DFT results

With r²SCAN (VASP, four layers), we obtain for chemisorbed O on 1 ML Os/Pt(111) strained by +8.95% an O adsorption energy at 1/4 ML coverage of -4.36 eV and a frequency of the oxygen vibration normal to the surface at 1/4 ML coverage of 349 1/cm.
With r²SCAN (VASP, cutoff ev: 700), we obtain for chemisorbed oxygen on Re(0001) with +2% lattice strain an O adsorption energy at 1/4 ML coverage of -3.90 eV and a differential O adsorption energy from 1/4 to 1/2 ML of -3.85 eV.
Calculations on chemisorbed oxygen on Pd(111) with +4% lattice strain with the mean of r²SCAN and BEEF-vdW yield an O adsorption energy at 1/4 ML coverage of -1.52 eV, a differential O adsorption energy from 1/4 to 1/2 ML of -0.92 eV, a frequency of the oxygen vibration normal to the surface at 1/4 ML coverage of 390 1/cm and a ΔE for exchanging the top two layers in the presence of oxygen of 0.00 eV atom⁻¹.
Calculations on atomic oxygen on a Zr monolayer on Hf/Zr(0001) at a strain of -1.3% with RPA (GPAW) yield an O adsorption energy at 1/4 ML coverage of -6.03 eV.
With the mean of r²SCAN and BEEF-vdW, we obtain for atomic oxygen on an Ag monolayer on Au/Ag(111) at a strain of +2% an O adsorption energy at 1/4 ML coverage of -0.55 eV, a frequency of the oxygen vibration normal to the surface at 1/4 ML coverage of 348 1/cm and a ΔE for exchanging the top two layers in the presence of oxygen of 0.11 eV atom⁻¹.
With the mean of r²SCAN and BEEF-vdW, we obtain for atomic oxygen on an Ir monolayer on Tc/Ir(111) at a strain of +2% an O adsorption energy at 1/4 ML coverage of -1.68 eV, a frequency of the oxygen vibration normal to the surface at 1/4 ML coverage of 472 1/cm and a ΔE for exchanging the top two layers in the presence of oxygen of -0.43 eV atom⁻¹.
Calculations on atomic oxygen on the Tc monolayer supported on Ru/Ir(111) with RPA (VASP) yield an O adsorption energy at 1/4 ML coverage of -3.57 eV and a differential O adsorption energy from 1/4 to 1/2 ML of -3.38 eV.
With the mean of r²SCAN and BEEF-vdW, we obtain for O/Cu/Cu/Ni(111) at +3% strain an O adsorption energy at 1/4 ML coverage of -1.60 eV, a differential O adsorption energy from 1/4 to 1/2 ML of -0.22 eV, an energy of adsorption of additional oxygen from 1/2 up to 1 monolayer coverage of 1.19 eV and a ΔE for exchanging the top two layers in the presence of oxygen of 0.00 eV atom⁻¹.
Calculations on chemisorbed oxygen on Pt(111) with +1% lattice strain with r²SCAN (VASP, four layers) yield an O adsorption energy at 1/4 ML coverage of -1.29 eV and a work function shift at 1/4 ML coverage of 0.12 eV.
With HSE06 (our DFT code, free layers: 3, k points: 12, layers: 6, vacuum ang: 18), we obtain for atomic oxygen on the Rh monolayer supported on Ru/Os(0001) an O adsorption energy at 1/4 ML coverage of -2.00 eV and a work function shift at 1/4 ML coverage of 0.61 eV.
With r²SCAN (our DFT code, four layers), we obtain for an O adlayer on a monolayer Al film on the Ag(111) substrate an O adsorption energy at 1/4 ML coverage of -4.58 eV.
With r²SCAN (VASP, free layers: 2, k points: 16, layers: 4), we obtain for atomic oxygen on the Ir monolayer supported on Pt/Pd(111) an O adsorption energy at 1/4 ML coverage of -2.28 eV.